{"formula": "Co3PtSi4", "sg": "R3", "xc": "r2SCAN", "DOS within ~0.4 eV of E_F [states/eV per atom]": 0.349}
{"formula": "tetragonal YFe2Si2", "sg": "I4/mmm, tetragonal", "case": "Cu-on-Fe substitution, 1 in every 10 substituted", "xc": "PBEsol", "DOS within ~0.4 eV of E_F [states/eV per atom]": 0.766}
{"formula": "MnAu2", "sg": "I4/mmm", "case": "neutral Mn vacancy, 27-atom cell", "xc": "PBE", "DOS within ~0.4 eV of E_F [states/eV per atom]": 0.395, "degree of spin polarisation around E_F [%]": -19.05, "net spin magnetic moment per cell [μB]": 31.95, "max. atomic spin moment m_s [μB]": 3.904}
{"formula": "TiWCu", "sg": "P3m1", "xc": "RPBE", "DOS within ~0.4 eV of E_F [states/eV per atom]": 1.089}